Calculations on conduction electrons in Ca$_2$OTe (P4/nmm, no. 129) with HSE06+SOC yield a maximum power factor divided by relaxation time at 300 K of 3.4 ×10¹⁰ W/(m K² s), a maximum power factor divided by relaxation time at 600 K of 9.2 ×10¹⁰ W/(m K² s) and a maximum power factor divided by relaxation time at 900 K of 16 ×10¹⁰ W/(m K² s). Calculations on electrons in ZnO (R3m) with r²SCAN+SOC yield a maximum power factor divided by relaxation time at 300 K of 1.7 ×10¹⁰ W/(m K² s), a maximum power factor divided by relaxation time at 600 K of 4.8 ×10¹⁰ W/(m K² s) and a maximum power factor divided by relaxation time at 900 K of 8.8 ×10¹⁰ W/(m K² s). Calculations on p-type conduction in ordered Hg$_{0.5}$Zn$_{0.5}$S (Cm, no. 8) with HSE06+SOC yield a maximum PF/τ at 300 K with a Seebeck coefficient of at least 100 μV/K in magnitude of 7.5 ×10¹⁰ W/(m K² s). Calculations on p-type conduction in YOF (Fddd, no. 70) with r²SCAN+SOC yield a maximum power factor divided by relaxation time at 300 K of 25 ×10¹⁰ W/(m K² s), a maximum power factor divided by relaxation time at 600 K of 39 ×10¹⁰ W/(m K² s) and a maximum power factor divided by relaxation time at 900 K of 40 ×10¹⁰ W/(m K² s). With HSE06+SOC, we obtain for p-type conduction in orthorhombic NiTiSi a maximum power factor divided by relaxation time at 300 K of 9.3 ×10¹⁰ W/(m K² s), a maximum power factor divided by relaxation time at 600 K of 14 ×10¹⁰ W/(m K² s) and a maximum power factor divided by relaxation time at 900 K of 9.2 ×10¹⁰ W/(m K² s). With r²SCAN+SOC, we obtain for p-type conduction in Zn$_2$BaO$_3$ (Immm, no. 71) a maximum power factor divided by relaxation time at 300 K of 17 ×10¹⁰ W/(m K² s), a maximum power factor divided by relaxation time at 600 K of 34 ×10¹⁰ W/(m K² s) and a maximum power factor divided by relaxation time at 900 K of 54 ×10¹⁰ W/(m K² s). Calculations on conduction electrons in In$_3$Ru (P4$_2$/mnm, no. 136) with r²SCAN+SOC (remark: The undoped crystal's own electrons and holes change the coefficient by 10 μV/K or more up to 10¹⁹ per cm³ at 600 K and up to 10²⁰ at 900 K, and the second set's often at heavier doping and lower temperature too. Those values, of which some even have their sign reversed, hang on the gap, and on giving electrons and holes the same relaxation time. HSE06 gives these bands a gap of 0.56 eV) yield a maximum power factor divided by relaxation time at 300 K of 16 ×10¹⁰ W/(m K² s), a maximum power factor divided by relaxation time at 600 K of 30 ×10¹⁰ W/(m K² s) and a maximum power factor divided by relaxation time at 900 K of 38 ×10¹⁰ W/(m K² s). Calculations on conduction electrons in hexagonal BN with r²SCAN+SOC yield a maximum power factor divided by relaxation time at 300 K of 6.4 ×10¹⁰ W/(m K² s), a maximum power factor divided by relaxation time at 600 K of 19 ×10¹⁰ W/(m K² s) and a maximum power factor divided by relaxation time at 900 K of 41 ×10¹⁰ W/(m K² s). Calculations on electrons in TlPO4 (Cmcm) with r²SCAN+SOC yield a maximum power factor divided by relaxation time at 300 K of 2.4 ×10¹⁰ W/(m K² s), a maximum power factor divided by relaxation time at 600 K of 6.6 ×10¹⁰ W/(m K² s) and a maximum power factor divided by relaxation time at 900 K of 12 ×10¹⁰ W/(m K² s). With r²SCAN+SOC, we obtain for conduction electrons in Si$_2$ON$_2$ (Cmc2$_1$, no. 36) a maximum power factor divided by relaxation time at 300 K of 2.8 ×10¹⁰ W/(m K² s), a maximum power factor divided by relaxation time at 600 K of 7.8 ×10¹⁰ W/(m K² s) and a maximum power factor divided by relaxation time at 900 K of 14 ×10¹⁰ W/(m K² s). With r²SCAN+SOC, we obtain for conduction electrons in InSe$_2$ (C2/m, no. 12) (remark: The undoped crystal's own electrons and holes change the coefficient by 10 μV/K or more up to 10¹⁸ per cm³ at 600 K and up to 10¹⁹ at 900 K, and the second set's often at heavier doping and lower temperature too. Those values hang on the gap, and on giving electrons and holes the same relaxation time. r2SCAN usually makes a gap too narrow. HSE06 gives these bands a gap of 0.87 eV) a maximum power factor divided by relaxation time at 300 K of 11 ×10¹⁰ W/(m K² s), a maximum power factor divided by relaxation time at 600 K of 29 ×10¹⁰ W/(m K² s) and a maximum power factor divided by relaxation time at 900 K of 46 ×10¹⁰ W/(m K² s). Calculations on p-type conduction in ullmannite-type IrBiSe with HSE06+SOC yield a maximum power factor divided by relaxation time at 300 K of 14 ×10¹⁰ W/(m K² s), a maximum power factor divided by relaxation time at 600 K of 35 ×10¹⁰ W/(m K² s) and a maximum power factor divided by relaxation time at 900 K of 51 ×10¹⁰ W/(m K² s).